First-principles data

DFT-PBEsol gives tetragonal TiSnO4 [I-4m2] (periodic 1/1 multilayer) a largest normal-mode wavenumber at the simulation cell's Brillouin-zone center of 760.9 cm-1.

PW91 predicts that hexagonal V3Mn3Sn2 [P-6m2] has a computed energy gap of 0.00 eV.